Simulation summary

compound  space group  theory  remark  result
La2Ir3Sn  R-3m  DFT (r2SCAN)  metallic, and in good metals electrons carry most of the heat  bulk/shear modulus ratio 3.68; longitudinal wave velocity 3.90 km/s; S-wave velocity V<sub>S</sub> 1.74 km/s; Debye velocity 1.97 km/s; T<sub>D</sub> 214 K; κ<sub>min</sub> 0.55 W m⁻¹ K⁻¹
Li<sub>6</sub>Ac<sub>2</sub>O<sub>5</sub>(O<sub>2</sub>)  #2  DFT (r2SCAN)  -  n-type DOS effective mass 2.8 m0; N<sub>c</sub> at room temperature 1.2e+20 cm⁻³; energy separation to the next conduction band 1.41 eV; hole effective mass 1.9 m0; density of states effective mass of holes 5.1 m0; effective density of states at the valence band edge at room temperature 2.9e+20 cm⁻³